{"formula": "In4NP2As", "sg": "Pm, #6", "case": "neutral vacant indium site (VIn) (site 1 of 4), vs. pure elements, 32 atoms/cell", "xc": "MACE-MPA-0 (machine-learned potential)", "defect formation enthalpy ΔH_f [eV]": 2.36}